First-principles data

When SrBi2O4 in C2/m (+1% uniaxial strain along [001]) is calculated with r2SCAN+D3(BJ) (remark: without LO-TO splitting), the highest zone-center phonon frequency is 681 cm⁻¹.
When AuMoNb2 in Fm-3m, No. 225 is calculated with HSE06 (remark: without LO-TO splitting), the highest zone-center phonon frequency is 212 cm⁻¹.